First-principles data

We ran SCAN+rVV10 on Y3PTe2 (10-10) [P-3m1, No. 164] (14.3 Å film) (remark: doubtful: it includes the strain energy of another functional's geometry) and found that its surface energy per unit area is 1.2 J/m2.
We ran r²SCAN+D3(BJ) on Ga substituting for B in Al6BAs7 [R3m] (1 in 4) (remark: doubtful: it includes the strain energy of another functional's geometry) and found that its substitution energy E_sub is -2.4 eV.
When a Vac_Hf^0 center (site 1 of 2) in ordered Hf0.6Ti0.4Se2 [P-3m1, No. 164] (45-atom cell) is calculated with HSE06+D3(BJ), the theoretical HOMO-LUMO energy gap ΔE_HL is 0.000 eV.
We ran r²SCAN on a Vac_As^0 center (site 4 of 4) in ordered AlP0.5As0.5 [P3m1, No. 156] (64-atom cell) and found that its average nearest-neighbor outward relaxation at the defect site is -0.172 Å and its maximum host-atom displacement Δr_max is 0.269 Å.